First-principles data

TaI4Br (space group No. 59); r2SCAN+rVV10; volume: 44.2 Å³ per atom